First-principles data

orthorhombic Ti3Ru (Immm) was studied in PBEsol, where its mean atomic volume equals 15.2 Å3/atom.

Within vdW-DF2, Al6N5Sb (R3) is found to have a lowest ω_opt(Γ) (< 0 if imaginary) of 123.2 cm-1.

PbZnSe2 (P4/mmm) (on the lattice of PbCdSe2) was studied in r2SCAN, where its density of electronic states g(E) within roughly 0.2 eV on either side of the Fermi level equals 0.203 states/eV per atom and its average band velocity magnitude at E_F equals 6.516 10⁵ m/s.

Within PET-OMat-S (machine-learned potential), trigonal Ga4AlBP6 (P3m1) is found to have a single-crystal elastic constant C44 of 46.82 GPa, a Poisson's ratio from the Hill-averaged bulk and shear moduli of 0.244, a H_V (empirical estimate) of 7.807 GPa, a longitudinal acoustic velocity (polycrystalline average) of 6.511 km s⁻¹, a polycrystalline shear wave velocity of 3.788 km s⁻¹ and a θ_D from elastic constants of 466.4 K.

tetragonal Pt4Rh (I4/m) (keeping the Co4Rh lattice) was studied in LDA, where its density of electronic states g(E) within roughly 0.2 eV on either side of the Fermi level equals 1.272 states/eV per atom.

rhombohedral Ta4Co7Ag (R-3m) was studied in HSEsol, where its total magnetic moment per atom equals 1.35 Bohr magnetons per atom.

Within r2SCAN+rVV10, tetragonal Ir2PtPd (P4/mmm) is found to have a density of electronic states g(E) within roughly 0.2 eV on either side of the Fermi level of 1.154 states/eV per atom and an average band velocity magnitude at E_F of 4.018 10⁵ m/s.

Within HSE06+D3, rhombohedral C6F15P (R-3) (at p = 3 GPa) is found to have a volume change of -13.93 %.